Simulation summary

* Hf4SeS in P-6m2, N substitutional on S (N_S), 1 in 4: HSE06 density of states within about 0.4 eV of the Fermi energy 0.272 states/eV per atom
* BaCu2Si in Pmmn, neutral Cu self-interstitial (Cu_i), 32-atom cell: MS0 density of states within about 0.4 eV of the Fermi energy 0.399 states/eV per atom
* AgCu2Al4 in I4mm: v2-sregTM density of states within about 0.2 eV of the Fermi energy 0.333 states/eV per atom
* CaMg5Ga2 in Immm, Cd substitutional on Ga (Cd_Ga), 1 in 6: HSE06 density of states within about 0.4 eV of the Fermi energy 0.273 states/eV per atom